r2SCAN with semicore states predicts that an O atom (bonded to 1 In, 1 Ga and 1 Zn at 1.86 to 2.20 Å) in low-density a-InGaZnO<sub>4</sub> (ρ = 4.75 g/cm³) (pristine, quenched model 8) (remark: such values missed their lab check; a learned potential made the glass) has a ¹⁷O quadrupole coupling C_Q (eQV_zz/h) of 4.49 MHz.
r2SCAN+rVV10 predicts that wurtzite Al<sub>0.67</sub>Sc<sub>0.33</sub>N in which Ti replaces 2.08% of the cations and C replaces 2.08% of the anions (0 GPa, one Al<sub>31</sub>Sc<sub>16</sub>TiCN<sub>47</sub> quasirandom supercell, spatially uniform +P to −P switching through P6_3/mmc) has a volume per cation site (TS) of 22.09 Å3, an axial ratio c/a at the transition state of 1.289 and a computed energy gap (at the transition state) of 1.74 eV.
r2SCAN+rVV10 predicts that a vacuum-separated HfO<sub>2</sub> (111) slab containing 5 cation layers and constructed from the monoclinic structure (space group P21/c) (4 HF(ads) per side per cell, cell area 49 Å²) (remark: not checked against measurements) has an interlayer relaxation between cation layers 1 and 2 relative to the bulk (numbered from the surface, averaged over both faces) of 0.0 % and an interlayer relaxation between cation layers 2 and 3 relative to the bulk (numbered from the surface, averaged over both faces) of 0.2 %.
r2SCAN+rVV10 gives Al(Hf) substitutional point defect at the 180° domain wall with (100) wall plane in FE orthorhombic Pca2_1 HfO<sub>2</sub> (tetragonal order retained and polar layers in registry across the DW, defect charge -1, site (0.5, 0, 0.5) of the nonpolar reference cell, 1 defect/51 Å² of DW) (remark: not checked against measurements; the wall slides freely from some places; the fixed cell favours places midway through a step; the wall is held partway through a step, so it depends on the defects' spacing; uncorrected for its images' field, which can attract the wall) a binding energy between defect and domain wall, E<sub>b</sub> > 0 for attraction of 0.542 eV.